W₂VSnS₈ (space group Imm2, #44), (010) in-plane biaxial strain of -2.25% | r2SCAN+D3(BJ) | total magnetic moment per atom 0.11 μB/atom
UAl3 (space group Pm-3m), +2.25% uniaxial strain along [001] | HSE06 (remark: not the ground state) | total magnetic moment per atom 0.71 μB/atom
Re₅FeCo₄ (space group P4/mmm, #123) | rev-vdW-DF2+SOC (remark: doubtful) | total magnetic moment per atom 0.01 μB/atom
Ba₂MnWO₆ (barium manganese tungstate) (space group Fm3̄m, #225), at 10 GPa | HSE06 | total magnetic moment per atom 0.50 μB/atom